{"compound": "Mn7Al2O6", "space_group": "C2/m", "method": "PET-OMat-S (machine-learned potential)", "Hill-averaged shear modulus G_H [GPa]": 25.01, "E_VRH [GPa]": 65.36, "Hill-averaged Poisson ratio": 0.307, "v_L (polycrystal) [km/s]": 4.713, "transverse acoustic velocity v_T in polycrystalline form [km/s]": 2.488, "Debye temperature derived from elastic moduli [K]": 338.5}
{"compound": "BAl4NAs4", "space_group": "Imm2", "method": "DFT-r2SCAN", "enthalpy of formation [eV/atom]": -0.28}
{"compound": "LaAlP2O6", "space_group": "R-3m", "system": "at a pressure of 15 GPa", "method": "DFT-PBEsol", "cell volume per atom [Å^3/atom]": 10.4}
{"compound": "ScIn6GaN8", "space_group": "P3m1", "method": "DFT (LDA)", "effective mass of electrons [m0]": 0.08}
{"compound": "Hf2Sn3Se10", "space_group": "C2/m", "system": "+1.5% equibiaxial strain in (001), other strain components zero", "method": "rev-vdW-DF2", "density of states within about 0.4 eV of the Fermi energy [states/eV per atom]": 0.342, "strain energy E_s [meV atom⁻¹]": 2.841, "average in-plane normal stress (+ tensile, − compressive) [GPa]": 1.181}
{"compound": "Lu3Co2Zn", "space_group": "P4/mmm", "system": "on the lattice of Y3Co2Zn", "method": "DFT-r2SCAN", "elastic tensor component C13 [GPa]": 30.28, "elastic tensor component C33 [GPa]": 85.64, "elastic tensor component C44 [GPa]": 42.03, "largest on-site spin moment [Bohr magnetons]": 1.460, "Hill-averaged Poisson ratio": 0.197, "v_L (polycrystal) [km/s]": 3.353}
{"compound": "BeCdZnSe3", "space_group": "Imm2", "system": "-3.6% [010] uniaxial strain", "method": "DFT-HSE06", "maximum first-shell bond length around beryllium [Å]": 2.295, "mean transverse strain ε_trans [%]": 0.953}
{"compound": "Mg2HfZrN4", "space_group": "P2/m", "system": "(001) plane strained biaxially by -1%", "method": "MGGAC", "remark": "doubtful", "effective mass of electrons [m0]": 0.38}
{"compound": "FeNi4PdSb", "space_group": "P4/mmm", "method": "MACE-MPA-0 (machine-learned potential)", "elastic tensor component C44 [GPa]": 80.91, "ω_max(Γ) of the simulation cell [cm-1]": 235.0, "Hill-averaged Poisson ratio": 0.317, "v_L (polycrystal) [km/s]": 5.087, "transverse acoustic velocity v_T in polycrystalline form [km/s]": 2.634, "Debye temperature derived from elastic moduli [K]": 363.7}
{"compound": "Co3PtAl2", "space_group": "Cm", "method": "AM05", "density of states within about 0.2 eV of the Fermi energy [states/eV per atom]": 1.038, "electron spin polarization in an energy window around E_F [%]": -34.66, "largest on-site spin moment [Bohr magnetons]": 0.991}
{"compound": "ZrVCu2Ga4", "space_group": "P4mm", "method": "HSE12s", "theoretical band gap [eV]": 0.00}
{"compound": "SrCaNi4F12", "space_group": "C2/m", "method": "DFT-r2SCAN", "cell volume per atom [Å^3/atom]": 13.2}